{"formula": "monoclinic Pd1 Pt1 Si2", "sg": "P2_1/m", "case": "-1% (100) biaxial strain", "xc": "r2SCAN meta-GGA", "longest Pd–X distance (X = first-shell neighbor) [Å]": 2.898, "strain perpendicular to the (100) plane [%]": 0.938}
{"formula": "orthorhombic Pd2 V1", "sg": "Immm", "case": "+2% (010) biaxial strain", "xc": "r2SCAN meta-GGA", "longest Pd–X distance (X = first-shell neighbor) [Å]": 2.861, "strain perpendicular to the (010) plane [%]": -2.750}